1. Mg3HgBr8 in R-3m: r2SCAN+rVV10 E_f -1.40 eV/atom
2. Pd4Al in P2_13: r²SCAN E_f -0.52 eV/atom
3. ZnNi2O4 in I4_1/a: r2SCAN+U E_f -1.22 eV/atom
4. Pr2Co14Al3 in R-3m: r²SCAN E_f -0.06 eV/atom
5. KNa2MnBr6 in P1: r2SCAN+U+rVV10 E_f -1.41 eV/atom
6. Mn3N in P6_322: r²SCAN E_f -0.33 eV/atom [observed: Mn3N (phase not stated): formation enthalpy = -31.2 kcal/mol (298 K)]
7. YMg6Zr in P4/mmm: r²SCAN E_f -0.04 eV/atom
8. Fe4Rh5Pd2 in C2/m: r²SCAN E_f -0.10 eV/atom
9. InSn5 in P-1: r²SCAN E_f 0.10 eV/atom
10. TlTmCdCl6 in P-31c: r2SCAN+rVV10 E_f -1.94 eV/atom
11. Nb5Si3 in P63/mcm: r²SCAN E_f -0.63 eV/atom [observed: Nb5Si3 (I4/mcm): formation enthalpy = -116 kcal/mol, or -0.6288 eV/atom (298 K)]
12. Ba5Nb2O10 in Cmc2_1: r²SCAN E_f -3.09 eV/atom